Simulation summary

| formula | symmetry | functional | electrons per atom (filled shells, Ge 4s) | band centre from the valence band top (filled shells, Ge 4s) [eV] | electrons per atom (filled shells, Ge 4p) | band centre from the valence band top (filled shells, Ge 4p) [eV] | electrons per atom (filled shells, N 2p) | band centre from the valence band top (filled shells, N 2p) [eV] |
|---|---|---|---|---|---|---|---|---|
| Sr<sub>6</sub>Ge<sub>2</sub>NF | #225 | r2SCAN+rVV10 | 1.7 | -7.44 | 4.3 | -1.27 | 4.9 | -2.65 |